Calculated properties

## Sc5Ir4Ga [P4/mmm]
r2SCAN meta-GGA results
density of states at the Fermi level: 0.31 per eV per atom

## TaF5 (tantalum fluoride) [Pnma, orthorhombic]
r2SCAN+rVV10 results
bulk modulus B_0: 16 GPa

## Pd2Au3 intermetallic [Cmcm, orthorhombic]
r2SCAN meta-GGA results
partial DOS of Pd 4d states at E_F per eV and Pd atom: 0.32
partial DOS of Au 5d states at E_F per eV and Au atom: 0.077

## Ag3F4 (silver fluoride) [I4/mmm, tetragonal]
r2SCAN meta-GGA results
Bader partial charge averaged over Ag sites: 0.93 e
Bader partial charge averaged over F sites: -0.70 e

## Zr2BS [R-3m, rhombohedral]
r2SCAN meta-GGA results
Zr 4d electron count per atom (filled states): 2.9
occupied Zr 4d band centre relative to E_F: -3.07 eV
B 2p electron count per atom (filled states): 2.6
occupied B 2p band centre relative to E_F: -2.09 eV
S 3p electron count per atom (filled states): 4.6
occupied S 3p band centre relative to E_F: -5.17 eV

## NaLiTiS3 (sodium lithium titanium sulfide) [P2_1/m, monoclinic]
r2SCAN shifted to the HSE06 gap results
refractive index for 589 nm light polarised at an angle of 23° to the a-axis: 2.85
principal refractive index at 589 nm (axis inclined 23° to c): 3.11
index of refraction for b-polarized light (589 nm): 4.25

## D03 YMg3 [Fm-3m]
r2SCAN meta-GGA results
Bader volume averaged over Y sites: 24.1 Å^3
Bader volume averaged over Mg sites: 24.5 Å^3

## Ba2Sc2Bi2S [I4/mmm]
r2SCAN+rVV10 results
electric field gradient V_zz at Ba: -4.03 ×10²¹ V/m²
Ba quadrupolar asymmetry parameter η_Q: 0.00
Ba NQCC (absolute value): 23.0 MHz
Ba NQR frequency ν_NQR (highest line): 11.5 MHz
electric field gradient V_zz at Sc: -5.43 ×10²¹ V/m²
Sc quadrupolar asymmetry parameter η_Q: 0.42

## KCuMnCl6 (potassium copper manganese chloride) [C2, monoclinic]
r2SCAN+U+rVV10 results
nearest-neighbour Cu–Cl distance: 2.26 Å
nearest-neighbour Mn–Cl distance: 2.27 Å
nearest-neighbour K–Cl distance: 3.04 Å

## Pt [I4/mmm]
r2SCAN meta-GGA results
Pt 5d electron count per atom (filled states): 8.9
occupied Pt 5d band centre relative to E_F: -3.33 eV

## CuLaBaTe2S [Cmcm, orthorhombic]
r2SCAN+rVV10 results
Ba 5p electron count per atom (filled states): 6.0
barium 5p band centre (filled states only, valence band top at zero): -13.17 eV
La 5d electron count per atom (filled states): 2.0
La 4f electron count per atom (filled states): 0.2
lanthanum 4f band centre (filled states only, valence band top at zero): -1.36 eV
Cu 3d electron count per atom (filled states): 9.8

## CaHoCuS3 (calcium holmium copper sulfide) [Cmcm, orthorhombic]
r2SCAN meta-GGA results
remark: 4f levels left out
theoretical electronic band gap: 1.53 eV

## Mg2NF [R-3m, rhombohedral]
r2SCAN meta-GGA results
Bader partial charge averaged over Mg sites: 1.72 e
Bader partial charge averaged over N sites: -2.44 e
Bader partial charge averaged over F sites: -0.99 e

## HfNbSnC (hafnium niobium tin carbide) [P6_3mc, hexagonal]
r2SCAN meta-GGA results
lightness (L*): 74
CIE a*: 0.00
yellowness (b*): 2
C*: 2

## Sc3Au5 intermetallic [P-62m, hexagonal]
r2SCAN meta-GGA results
interband imaginary permittivity ε″ at 0.5 eV: 95
interband imaginary permittivity ε″ at 0.75 eV: 44
interband imaginary permittivity ε″ at 1 eV: 37
interband imaginary permittivity ε″ at 1.25 eV: 27
interband imaginary permittivity ε″ at 1.5 eV: 15
interband imaginary permittivity ε″ at 2 eV: 17

## Ti2P2O12Se [Cc, monoclinic]
r2SCAN meta-GGA results
Bader partial charge averaged over Ti sites: 2.47 e
Bader partial charge averaged over P sites: 3.91 e
Bader partial charge averaged over Se sites: 3.12 e
Bader partial charge averaged over O sites: -1.32 e